| Crystal | Symmetry | Method | Volume per atom [A^3/atom] |
|---|---|---|---|
| Nb5Sb2Ti | P-4m2 | MACE-MPA-0 (machine-learned potential) | 18.6 |